Computed values

formula & method & shortest distance across the interface [Å] & dipole-induced potential shift at the interface [eV] \\
\hline
Im-3m Nb (100)/Fm-3m SrS (100) stack & r2SCAN+rVV10 & 2.64 & 1.60 \\